First-principles data

Crystal & Method & Remark & Result \\
\hline
YIr$_2$(110)/gallium antimonide (110) stack & r2SCAN+rVV10 & this method failed a lab check: work of separation & W$_{sep}$ 2.53 J m-2 \\
barium tritelluride (100)/titanium dioxide (101) (P4$_2$/mnm) stack & r2SCAN+rVV10 & - & W$_{sep}$ 0.616 J m-2; minimum interfacial distance 2.80 Å; interface dipole 0.448 eV \\
strontium telluride (100)/sodium iodide (100) & r2SCAN+rVV10 with HSE06 band edges & - & valence-band edge of SrTe above that of NaI 1.79 eV; conduction-band edge of SrTe above that of NaI -0.483 eV \\
P-3m1 Ti2O(10-10) on Pmn21 Cu2HgSiSe4(010) & r2SCAN+rVV10 & this method failed a lab check: work of separation & W$_{sep}$ 3.08 J m-2 \\
platinum(100)/lanthanum oxybromide (001) stack & r2SCAN+rVV10 & - & minimum interfacial distance 2.60 Å; interface dipole 1.20 eV \\
boron phosphide (100)/lithium fluoride (100) & r2SCAN+rVV10 with HSE06 band edges & - & valence-band edge of BP above that of LiF 3.83 eV; conduction-band edge of BP above that of LiF -6.06 eV \\
Pbam PbZrO3(100) on P63/mmc MoS2(0001) & r2SCAN+rVV10 & - & W$_{sep}$ 0.305 J m-2; minimum interfacial distance 2.89 Å; interface dipole -0.108 eV \\
platinum silicide (100)/AlInN$_2$(100) [wurtzite (11-20)] stack, lattice match 2 & r2SCAN+rVV10 & - & minimum interfacial distance 1.72 Å; interface dipole 1.31 eV \\
tetragonal germanium dioxide (110)/AlGaAs$_2$(100) [zincblende (110)] & r2SCAN+rVV10 with HSE06 band edges & - & valence-band edge of GeO$_2$ above that of AlGaAs$_2$ -2.41 eV; conduction-band edge of GeO$_2$ above that of AlGaAs$_2$ -0.409 eV \\
In0.5625Ga0.4375As/In0.625Ga0.375As on In0.625Al0.375As(001) & HSE06 + SOC & - & conduction-band edge of In$_{0.625}$Ga$_{0.375}$As above that of In$_{0.5625}$Ga$_{0.4375}$As -0.0405 eV; valence-band edge of In$_{0.5625}$Ga$_{0.4375}$As above that of In$_{0.625}$Ga$_{0.375}$As 0.0142 eV; computed energy gap of In$_{0.5625}$Ga$_{0.4375}$As 0.540 eV; computed energy gap of In$_{0.625}$Ga$_{0.375}$As 0.514 eV \\
PbO on PtS2 & HSE06 with r2SCAN's spin-orbit shift & - & computed energy gap of PtS$_2$ 2.62 eV; computed energy gap of PbO 3.56 eV \\
Fm-3m Cu(100) on P63/mmc AgAlO2(10-10) & r2SCAN+rVV10 with HSE06 band edges & this method failed a lab check: a barrier's change between two metals on one substrate & electron injection barrier 1.20 eV; hole injection barrier 1.68 eV \\
magnesium stannide (111)/rhombohedral alumina(0001) & r2SCAN+rVV10 with HSE06 band edges & - & valence-band edge of Mg$_2$Sn above that of Al$_2$O$_3$ 5.00 eV; conduction-band edge of Mg$_2$Sn above that of Al$_2$O$_3$ -3.15 eV \\
BeTi/amorphous zirconia interface & r2SCAN meta-GGA & a learned potential made the glass; this method failed a lab check: effective work function on HfO₂ & effective work function 3.79 eV \\
indium niobate (110)/cubic germanium telluride (110) stack, lattice match 2 & r2SCAN+rVV10 & - & W$_{sep}$ 0.600 J m-2; minimum interfacial distance 1.87 Å; interface dipole -0.236 eV \\
vertical zirconium nitride chloride/zirconium diselenide heterostructure of monolayers & r2SCAN+rVV10 & - & interfacial binding energy (E$_b$) 12.5 meV Å⁻²; vertical distance between the layers 3.39 Å; interface dipole -0.0781 eV \\